Calculated properties

compound & system & theory & shortest bond length Ga-As [Å] & longest bond length Ga-As [Å] & bond length Ga-Cl (to the adsorbate) [Å] & bond length Ga-Zr (to the adsorbate) [Å] \\
\hline
clean GaAs(110) surface & surface Ga atom (bonded to 3 As, and to Cl and Zr of the adsorbate; 0.6 Å below the adsorbate-free surface's top heavy atom) beside intact adsorbed ZrCl4, 0.74 nm⁻² coverage & r2SCAN+rVV10 & 2.37 & 2.44 & 2.45 & 3.22 \\